{"compound": "3R-MoTe2", "system": "at 1.5 GPa", "method": "PBEsol on HSE06 bands + spin-orbit coupling", "hole mobility μh at room temperature (averaged over directions) [cm² V⁻¹ s⁻¹]": 58.73, "hole drift mobility μp (⊥ c, T = 300 K) [cm² V⁻¹ s⁻¹]": 73.78}